Within RPBE, an isolated ruthenium adatom on the (111) surface of copper subjected to 3% tensile biaxial strain (remark: not checked against measurements) is found to have a surface migration energy by the hopping mechanism, easiest direction of 0.016 eV.
Within RPBE, a single Al adatom on a monolayer of Al adopting the in-plane lattice of Ru(0001) (remark: not checked against measurements; the added element's arrangement is assumed) is found to have a surface migration energy by the hopping mechanism, easiest direction of 0.205 eV.